First-principles data

Compound	Space group	Theory	E_form [eV/atom]
La5PS4	I4/mmm	r2SCAN+rVV10	-2.36
BaCoNiP2	I-4m2	DFT-r2SCAN	-0.86
Cl2I4K2Re	C2/m	r2SCAN+rVV10	-1.06
FrNa2P	Pmmn	r2SCAN+rVV10	-0.40
Cd4Pt	Im-3m	DFT-r2SCAN	-0.26
Al6AuDy2Si4	R-3m	DFT-r2SCAN	-0.44
Br6Fr2HoLi	Fm-3m	r2SCAN+rVV10	-2.08
C32H28Br2N8O2	P-1	r2SCAN+rVV10	0.00
HfIr6Zr	P4/mmm	DFT-r2SCAN	-0.82
Al4NbSc	F-43m	DFT-r2SCAN	-0.47
Br6Li2Pu	P-31m	r2SCAN+rVV10	-1.66
Br6Tl2Zr	R-3	r2SCAN+rVV10	-1.36
LaCuSn	P63/mmc	DFT-r2SCAN	-0.67
Fe2I8Pd	C2/m	r2SCAN+U+rVV10	-0.22
AlInS2Se	Cmc2_1	r2SCAN+rVV10	-0.95
Bi2MgO6Sn	R3	DFT-r2SCAN	-1.78